cubic BAs, C substituting for B (CB), charge-neutral, 1 unpaired spin by HSE06 (remark: rough, as its electronic state depends on the k-points) -> distance from C to As (the 4 nearest As) 2.06 Å
B3 AlAs, C substituting for Al (CAl), charge-neutral, 1 unpaired spin by r2SCAN -> distance from C to As (the 3 nearest As) 2.17 Å, stretching force constant between C and As (the 3 nearest As) 2.3 eV/Å², distance from C to As (the 4th nearest As) 2.17 Å, stretching force constant between C and As (the 4th nearest As) 2.3 eV/Å²